{"formula": "NH3-assisted hydrolysis of the Ga–As bond in the GaAs cluster model Ga(OH)2(H2O)-AsH2 in aqueous solution", "case": "with 3 extra water molecules treated explicitly, 1 mol L⁻¹ etchant, via hydrolysis", "xc": "r2SCAN-D4/SMD//B3LYP-D4", "remark": "this method missed its lab check; includes the metal's uptake of water; the metal may hold too few waters", "ΔG of the reactant complex vs. separated reactants (25 °C) [kJ/mol]": -30.9, "G(TS1) − G(separated reactants) for H transfer at 25 °C [kJ/mol]": 50.7, "ΔG(separated reactants → product complex) at 25 °C [kJ/mol]": -22.0}
{"formula": "aqueous cleavage of the Si-O bond of Si-OH at a corner of the cage Si4O6, whose other corners bear H (a cluster model of SiO2) by F⁻", "case": "1 M etchant, 3 more waters treated explicitly, associative channel", "xc": "LC-ωPBE-D3(BJ)/SMD//B3LYP-D4", "remark": "this method missed its lab check", "ΔG of the reactant complex vs. separated reactants (25 °C) [kJ/mol]": 16.5, "first transition-state free energy referenced to the reactants at infinite separation (silicon–fluorine bond formation, 25 °C) [kJ/mol]": 40.9, "Gibbs free energy at 25 °C of adduct intermediate Int1 referenced to the infinitely separated reactants [kJ/mol]": 5.8, "ΔG(separated reactants → transition state 2) for forming the Si–O bond at 25 °C [kJ/mol]": 28.3, "G(INT2, adduct) − G(separated reactants) at 25 °C [kJ/mol]": 20.0, "free energy of the third transition state (3 hydrogen transfers) relative to the isolated reactants at 25 °C [kJ/mol]": 49.4}
{"formula": "aqueous-phase scission by HF of the silicon–oxygen bond in SiF3-OPO(OH)2 (a cluster representing phosphorus-doped silica glass)", "case": "1 M etchant, 3 more waters treated explicitly, associative channel", "xc": "ωB97M-V/SMD//B3LYP-D4", "remark": "this method missed its lab check", "ΔG of the reactant complex vs. separated reactants (25 °C) [kJ/mol]": -1.4, "Gibbs free energy difference ΔG at 25 °C of transition state 1 (Si-F formation accompanied by H transfer) with respect to the sum of the isolated reactants [kJ/mol]": 1.6, "Gibbs free energy at 25 °C of adduct intermediate Int1 referenced to the infinitely separated reactants [kJ/mol]": -44.2, "ΔG(separated reactants → transition state 2) for forming the Si–O bond at 25 °C [kJ/mol]": -32.4, "G(INT2, adduct) − G(separated reactants) at 25 °C [kJ/mol]": -57.6, "G(TS3, H transfer) − G(isolated reactants) at 25 °C [kJ/mol]": -18.0}
{"formula": "aqueous cleavage of the In-O bond of In(OH)2(H2O)-OZn(OH)(H2O)2 (a cluster model of an oxide of In, Ga, Zn or Sn, such as IGZO or ITO) by HCl", "case": "3 more waters included explicitly, 1 mol dm⁻³ etchant with its components already associated, metal first takes up the new ligand", "xc": "PBE0-D3(BJ)/SMD//B3LYP-D4", "remark": "this method missed its lab check; includes the metal's uptake of water; the metal may hold too few waters; forms with a further bridge, which can be much lower, were left out", "ΔG of the reactant complex vs. separated reactants (25 °C) [kJ/mol]": -58.6, "first transition-state free energy referenced to the reactants at infinite separation (indium–chlorine bond formation, 25 °C) [kJ/mol]": -48.4, "ΔG(INT1) at 25 °C relative to separated reactants (scissile bond intact, incoming non-water ligand coordinated to the metal) [kJ/mol]": -75.0, "free energy of the hydrogen-transfer transition state TS2 with respect to the isolated reactants at 25 °C [kJ/mol]": -56.2, "Gibbs free energy of the second intermediate (bond intact, new non-water ligand on the metal) relative to the separated reactants at 25 °C [kJ/mol]": -53.5, "TS3 free energy vs. free reactants (In-O bond rupture, 25 °C) [kJ/mol]": -49.8}
{"formula": "the aqueous cleavage of the Ge-N bond of Ge(OH)3-NHGe(OH)3 (a cluster model of the oxidised surface of a nitride of Ge) by HCl", "case": "3 further explicit waters, etchant at 1 mol/L, its parts already together, associative path", "xc": "r2SCAN-D4/SMD//B3LYP-D4", "remark": "this method missed its lab check", "ΔG of the reactant complex vs. separated reactants (25 °C) [kJ/mol]": -14.5, "first transition-state free energy referenced to the reactants at infinite separation (germanium–chlorine bond formation, 25 °C) [kJ/mol]": 1.6, "G_rel of the intermediate (adduct, 25 °C, separated reactants as reference) [kJ/mol]": -24.9, "ΔG of TS2 vs. separated reactants (Ge–N cleavage, 25 °C) [kJ/mol]": 4.1, "ΔG(separated reactants → product complex) at 25 °C [kJ/mol]": -19.6}
{"formula": "aqueous hydrolysis of the silicon model compound Si(OH)F2-SiH3 at the Si-Si bond", "case": "model with 3 extra explicit waters, reacting associatively in pure water", "xc": "LC-ωPBE-D3(BJ)/SMD//B3LYP-D4", "remark": "this method missed its lab check", "ΔG of the reactant complex vs. separated reactants (25 °C) [kJ/mol]": 12.9, "ΔG(separated reactants → TS1) for Si-O formation with 2 H transfers at 25 °C [kJ/mol]": 50.3, "G_rel of the intermediate (adduct, 25 °C, separated reactants as reference) [kJ/mol]": 33.3, "Gibbs free energy of TS2 (Si–Si cleavage with 3 H transfers) relative to the separated reactants at 25 °C [kJ/mol]": 109.0, "ΔG(separated reactants → product complex) at 25 °C [kJ/mol]": -95.7}
{"formula": "aqueous cleavage of the B-N bond of B(OH)2-NHBH2 (a cluster model of boron nitride) by HF2⁻", "case": "1 M etchant, 3 more waters treated explicitly, associative channel", "xc": "LC-ωPBE-D3(BJ)/SMD//B3LYP-D4", "remark": "this method missed its lab check", "ΔG of the reactant complex vs. separated reactants (25 °C) [kJ/mol]": 21.6, "first transition-state free energy referenced to the reactants at infinite separation (boron–fluorine bond formation, 25 °C) [kJ/mol]": 56.3, "Gibbs free energy at 25 °C of adduct intermediate Int1 referenced to the infinitely separated reactants [kJ/mol]": 31.7, "free energy of the hydrogen-transfer transition state TS2 with respect to the isolated reactants at 25 °C [kJ/mol]": 66.8, "G(INT2, adduct) − G(separated reactants) at 25 °C [kJ/mol]": 63.6, "ΔG(separated reactants → product complex) at 25 °C [kJ/mol]": -22.6}
{"formula": "breaking of the Ti-O bond by aqueous F⁻ in titanium silicate modeled as the cluster Ti(OH)3-OSi(OH)3", "case": "microsolvated by 3 extra waters, 1 mol/L etchant, metal binds the entering ligand first", "xc": "ωB97M-V/SMD//B3LYP-D4", "remark": "this method missed its lab check; includes the metal's uptake of water; the metal may hold too few waters; forms with a further bridge, which can be much lower, were left out", "ΔG of the reactant complex vs. separated reactants (25 °C) [kJ/mol]": -0.7, "first transition-state free energy referenced to the reactants at infinite separation (titanium–fluorine bond formation, 25 °C) [kJ/mol]": 12.8, "ΔG(INT1) at 25 °C relative to separated reactants (scissile bond intact, incoming non-water ligand coordinated to the metal) [kJ/mol]": -25.3, "TS2 free energy vs. free reactants (2 H transfers, 25 °C) [kJ/mol]": 20.7, "Gibbs free energy of the second intermediate (bond intact, new non-water ligand on the metal) relative to the separated reactants at 25 °C [kJ/mol]": 3.1, "TS3 free energy vs. free reactants (Ti-O bond rupture, 25 °C) [kJ/mol]": 9.4}
{"formula": "wet-chemical Ge-H bond oxidation by aqueous H2O2 in a Ge(SiH3)F2-H cluster representing SiGe", "case": "1 M etchant, +3 explicit H2O, multi-step oxidation", "xc": "PBE0-D3(BJ)/SMD//B3LYP-D4", "remark": "this method missed its lab check", "ΔG of the reactant complex vs. separated reactants (25 °C) [kJ/mol]": 22.8, "G_rel of the intermediate (adduct, 25 °C, separated reactants as reference) [kJ/mol]": 40.5, "Gibbs free energy change from the free reactants to the second transition state (H–O bond forms as the Ge–H and O–O bonds break) at 25 °C [kJ/mol]": 117.4, "ΔG(separated reactants → product complex) at 25 °C [kJ/mol]": -358.9}
{"formula": "breaking of the silicon-hydrogen bond in Si(SiH3)(SnH3)(OH)-H (a molecular model of SiGeSn) by the F⁻ ion in water", "case": "3 further explicit waters, etchant at 1 mol/L", "xc": "ωB97M-V/SMD//B3LYP-D4", "remark": "this method missed its lab check", "ΔG of the reactant complex vs. separated reactants (25 °C) [kJ/mol]": 21.2, "ΔG(separated reactants → product complex) at 25 °C [kJ/mol]": -40.9}
{"formula": "peracetic acid-mediated oxidation of the Si–H bond of Si(GeH3)2(OH)-H (a molecular model of SiGe) in water", "case": "1 M etchant, +3 explicit H2O, multi-step oxidation", "xc": "PBE0-D3(BJ)/SMD//B3LYP-D4", "remark": "this method missed its lab check", "ΔG of the reactant complex vs. separated reactants (25 °C) [kJ/mol]": 17.8, "ΔG(separated reactants → TS1) for Si-O formation with 2 H transfers at 25 °C [kJ/mol]": 66.2, "Gibbs free energy at 25 °C of adduct intermediate Int1 referenced to the infinitely separated reactants [kJ/mol]": 62.1, "TS2 free energy vs. free reactants (2 H transfers, 25 °C) [kJ/mol]": 65.9, "G(INT2, adduct) − G(separated reactants) at 25 °C [kJ/mol]": 38.0, "Gibbs energy of the third transition state relative to the separated reactants (H-O forms, Si-H breaks, O-O breaks and 3 H transfers, 25 °C) [kJ/mol]": 84.4}
{"formula": "aqueous cleavage of the Si-O bond of SiH-O at a corner of the cage Si4O6, whose other corners bear H (a cluster model of hydrogen silsesquioxane) by acid hydrolysis with H3O⁺", "case": "1 M etchant, 3 more waters treated explicitly, associative channel", "xc": "PBE0-D3(BJ)/SMD//B3LYP-D4", "remark": "this method missed its lab check; probably too high, as the hydronium must stay beside the bond", "ΔG of the reactant complex vs. separated reactants (25 °C) [kJ/mol]": 31.1, "first transition-state free energy referenced to the reactants at infinite separation (silicon–oxygen bond formation, 25 °C) [kJ/mol]": 64.0, "G_rel of the intermediate (adduct, 25 °C, separated reactants as reference) [kJ/mol]": 56.1, "Gibbs free energy ΔG at 25 °C of the second transition state, involving cleavage of the Si–O bond and 2 hydrogen transfers, referenced to infinitely separated reactants [kJ/mol]": 57.6, "ΔG(separated reactants → product complex) at 25 °C [kJ/mol]": -29.9}